According to optB88-vdW, a Sn-on-Au substitution in Nb₃Au₂ (space group I4/mmm) (1 in 10) has a D(E) averaged from about 0.4 eV below to about 0.4 eV above E_F of 0.617 states/eV per atom.